Simulation summary

Within r²SCAN, the (310) facet of Ti5Se4 (space group I4/m) (terminated by Se over Ti, Se and Ti) is found to have a μ_loc (topmost Ti atoms) of 1.04 μB.
Within r²SCAN, the (110) surface of GdBiO4 (space group C2/c) (ending in O over Bi) is found to have a μ_loc (topmost Gd atoms) of 6.85 μB.
Within r²SCAN, the (110) facet of Sc2Cr3Si4 (space group P4_12_12) (terminated by Sc4CrSi4 over 2 Si) is found to have a μ_loc (topmost Cr atoms) of 3.13 μB.
The (111) facet of Cr3Al (space group Pm-3n) (terminated by half a layer of Al over 3 Cr) was studied in r²SCAN, where its μ_loc (topmost Cr atoms) equals 3.50 μB.
The (01-12) facet of BaCoO2 (space group P3_121) (terminated by O over O and Co) was studied in r2SCAN+U, where its μ_loc (topmost Co atoms) equals 2.29 μB.
Within r²SCAN, the (100) surface of HoTi2Ga4 (space group I4/mmm) (ending in 2 Ga over HoTi2) (remark: 4f moments left out) is found to have a μ_loc (topmost Ti atoms) of 0.44 μB.
The (010) facet of groatite (NaCaMn2(HPO4)2(PO4)) (terminated by Na over half a layer of H4O4 and 2 O) was studied in r2SCAN+U, where its μ_loc (topmost Mn atoms) equals 4.17 μB.
Within r²SCAN, the (110) facet of pentlandite-type Co8RuS8 (terminated by half a layer of Co4S4 over Co4RuS4 and Co4S4) is found to have a μ_loc (topmost Co atoms) of 1.78 μB.
The (001) surface of CaVO3 (space group P-1) (ending in Ca over 3 O) was studied in r2SCAN+U, where its μ_loc (topmost V atoms) equals 0.76 μB.
Within r²SCAN, the (110) facet of CoPt7 (space group Fm-3m) (terminated by half a layer of Pt over CoPt3) is found to have a μ_loc (topmost Pt atoms) of 0.24 μB and a μ_loc (topmost Co atoms) of 2.38 μB.
Within r²SCAN, the (001) facet of EuPdGa3 (space group Cmcm) (terminated by half a layer of EuPdGa over 2 Ga) is found to have a μ_loc (topmost Eu atoms) of 6.85 μB.
The (10-10) facet of MgIrAsO6 (space group P-31c) (terminated by AsO2 (out of IrAsO4) over IrO2 (out of IrAsO4) and Mg2O4) was studied in r²SCAN, where its μ_loc (topmost Ir atoms) equals 0.34 μB.
Within r2SCAN+U, the (130) surface of CaFe4O6 (space group Cmcm) (ending in half a plane of CaO over O) is found to have a μ_loc (topmost Fe atoms) of 3.80 μB.
The (010) facet of CrNbO4 (chromium niobate) (space group C2/m) (terminated by CrNbO4 over CrNbO4) was studied in r2SCAN+U, where its μ_loc (topmost Cr atoms) equals 2.37 μB.
The (100) facet of MnAuSb (space group F-43m) (terminated by half a layer of Au over MnSb) was studied in r²SCAN, where its μ_loc (topmost Mn atoms) equals 4.25 μB.
Within r2SCAN+U, the (10-1) facet of NdNiB5O10 (space group P2_1/c) (terminated by O over B (out of BO), half a layer of O, O (out of BO) and O) (remark: 4f moments left out) is found to have a μ_loc (topmost Ni atoms) of 1.65 μB.
The (110) facet of FeCo3 (space group Fm-3m) (terminated by FeCo3 over FeCo3) was studied in r²SCAN, where its μ_loc (topmost Fe atoms) equals 3.15 μB and its μ_loc (topmost Co atoms) equals 2.03 μB.
Within r2SCAN+U, the (100) facet of Na2MnP2O7 (sodium manganese pyrophosphate) (space group P-1) (terminated by O over MnO) is found to have a μ_loc (topmost Mn atoms) of 4.08 μB.
Within r²SCAN, the (100) facet of Mn2AlB2 (manganese aluminum boride) (space group P4/mbm) (terminated by Mn over B) is found to have a μ_loc (topmost Mn atoms) of 2.91 μB.
The (100) surface of K2RuCl6 (space group C2/m) (ending in Cl over K) was studied in r2SCAN+rVV10, where its μ_loc (topmost Ru atoms) equals 1.33 μB.
The (110) facet of Gd3ScO (space group Pm-3m) (terminated by half a layer of GdScO over 2 Gd) was studied in r²SCAN, where its μ_loc (topmost Sc atoms) equals 0.53 μB and its μ_loc (topmost Gd atoms) equals 7.00 μB.
The (201) facet of Ni2FeO2(BO3) (space group Pbam) (terminated by half a layer of Ni over 5 O) was studied in r2SCAN+U, where its μ_loc (topmost Ni atoms) equals 1.52 μB and its μ_loc (topmost Fe atoms) equals 3.79 μB.
The (010) facet of Na2RuO3 (space group C2/c) (terminated by Na3RuO4 over 2 O) was studied in r²SCAN, where its μ_loc (topmost Ru atoms) equals 0.54 μB.
Within r2SCAN+U, the (100) surface of BiCrO3 (space group Pnma) (ending in 2 O over Bi) is found to have a μ_loc (topmost Cr atoms) of 2.29 μB.